Within r²SCAN, costibite CoSbS in Pmn21 is found to have a formation enthalpy of -0.38 eV atom⁻¹.

Within r²SCAN, LaHTeSe in No. 6 (remark: doubtful: it includes the strain energy of another functional's geometry) is found to have a formation enthalpy of -1.25 eV atom⁻¹.

AuCuGa2O4 in No. 187 was studied in RPA@r²SCAN, where its formation enthalpy equals -1.45 eV atom⁻¹.

Within mBEEF, YLuGe2O7 in C2 is found to have a formation enthalpy of -2.91 eV atom⁻¹.

Mg2Al3InO8 in No. 8 was studied in MACE-MPA-0 (machine-learned potential), where its formation enthalpy equals -2.71 eV atom⁻¹.

Hf6TaNbAl4 in C2/m was studied in r²SCAN-L (remark: doubtful: it includes the strain energy of another functional's geometry), where its formation enthalpy equals -0.30 eV atom⁻¹.

Within r²SCAN, Lu4O4H3F in No. 6 is found to have a formation enthalpy of -2.87 eV atom⁻¹.

Ta2NbWAg2 in Cmmm was studied in HSE06, where its formation enthalpy equals 0.33 eV atom⁻¹.